Simulation summary

Formula & Case & Theory & Remark & Result \\
\hline
free-standing (101) slab of tetragonal (P42/nmc) HfO$_2$ with 6 cation layers & indexed on a 3.6 × 3.6 × 5.2 Å cell, bare, doped with 1 Al for Hf and 1 F for O per 45 Å² cell, dopants in the second cation layer & r2SCAN on r2SCAN+rVV10 geometries & not checked against measurements; the doped film is only metastable & solution energy (taking up corundum and HF and giving off monoclinic HfO2 and H2O) -0.321 eV per Al; ΔE$_{vac}$(doped) − ΔE$_{vac}$(undoped) with ΔE$_{vac}$ taken as dopant-side face minus far face -0.60 eV \\
isolated slab with 6 metal-atom layers built from bulk ferroelectric Pca21 ZrO$_2$ in the (001) orientation & polar along c, 1×2 in-plane supercell, 2 ion pairs adsorbed (OH⁻ on the positive side, H⁺ on the negative side), 2 substitutional aluminum on zirconium sites and 1 oxygen vacancy per 53 Å² supercell, dopants in the cation plane nearest the positive polar surface & r2SCAN+rVV10 & not checked against measurements; includes a lasting rearrangement of the host & solution energy relative to corundum and monoclinic ZrO$_2$ 0.357 eV per Al \\